formula	space group	system	theory	remark	result
Ta2Se	P4/nmm	sheet, 2 layers	r2SCAN+D3(BJ)	-	near-Fermi-level density of states (DOS, window half-width ≈ 0.2 eV) 0.631 states/eV per atom
orthorhombic Mn5Fe	Cmmm	(100) surface, t_film = 10.5 Å	PBEsol	doubtful	near-Fermi-level density of states (DOS, window half-width ≈ 0.2 eV) 1.286 states/eV per atom; spin polarization P close to the Fermi level 5.96 %; maximum spin magnetic moment on a single atom 2.831 μ_B
tetragonal Sc2S	P4/nmm	-	PBEsol	-	near-Fermi-level density of states (DOS, window half-width ≈ 0.2 eV) 0.853 states/eV per atom
TiZn3	-	slab model of the (0001) surface, t ≈ 8 Å, outermost Zn atoms replaced with Cd	PBEsol	-	near-Fermi-level density of states (DOS, window half-width ≈ 0.2 eV) 0.665 states/eV per atom; spin polarization P close to the Fermi level 14.53 %; maximum spin magnetic moment on a single atom 1.032 μ_B
BaMg	-	slab model of the (101) surface, t ≈ 12 Å, outermost Ba atoms replaced with Sr	PBEsol	-	near-Fermi-level density of states (DOS, window half-width ≈ 0.2 eV) 0.909 states/eV per atom
tetragonal ScNi2B2C	I4/mmm	-	PBEsol	-	near-Fermi-level density of states (DOS, window half-width ≈ 0.2 eV) 0.523 states/eV per atom
rhombohedral Fe2Co2Ge	R-3m	(0001) surface, t_film = 8.2 Å	r2SCAN	-	near-Fermi-level density of states (DOS, window half-width ≈ 0.2 eV) 0.430 states/eV per atom; spin polarization P close to the Fermi level -11.58 %; maximum spin magnetic moment on a single atom 3.125 μ_B
Ta3Mo	C2/m	-	r2SCAN+SOC	-	near-Fermi-level density of states (DOS, window half-width ≈ 0.2 eV) 0.965 states/eV per atom
LaRhPdGa2	P4/nmm	-	LDA	-	near-Fermi-level density of states (DOS, window half-width ≈ 0.2 eV) 0.551 states/eV per atom
monoclinic HfZrTaS6	Cm	2D sheet, N = 2 layers	LDA	-	near-Fermi-level density of states (DOS, window half-width ≈ 0.2 eV) 0.338 states/eV per atom
tetragonal Mg3ZnIn2	P4/mmm	(110) surface, t_film = 4.4 Å	r2SCAN	-	near-Fermi-level density of states (DOS, window half-width ≈ 0.2 eV) 0.512 states/eV per atom
orthorhombic SrCaAg3	Cmcm	-	PBEsol	-	near-Fermi-level density of states (DOS, window half-width ≈ 0.2 eV) 0.467 states/eV per atom; VRH shear modulus G 17.59 GPa; VRH Young's modulus 46.32 GPa; Poisson's ratio from the Hill-averaged bulk and shear moduli 0.317; longitudinal sound speed in the polycrystalline material 3.355 km/s; speed of sound (shear waves, polycrystal) 1.737 km/s